Formula  Symmetry  System  Theory  Remark  Highest zone-center phonon frequency [cm-1]
SiSb$_4$Se$_7$  P-3m1  -  rVV10  without LO-TO splitting  235
Ca$_2$CoPdZn  Imm2  -  PET-OMat-S (machine-learned potential)  without LO-TO splitting  218
Co$_2$SSe  I-42d  -  AM05  without LO-TO splitting  472
Mg3BN3  P4/mmm  -  hybrid DFT (HSE06)  without LO-TO splitting  1797
Si$_2$CO$_6$  C2  (001)-plane biaxial strain: +1.5%  DFT-PBEsol  without LO-TO splitting  1160
Mn$_2$W$_3$Sn  Cmmm  -  PET-OMat-S (machine-learned potential)  without LO-TO splitting  232
BaIrBi2  Cmcm  -  PET-OMat-S (machine-learned potential)  without LO-TO splitting  143
Co$_2$CuSn$_4$  C2/m  -  DFT-PBEsol  without LO-TO splitting  242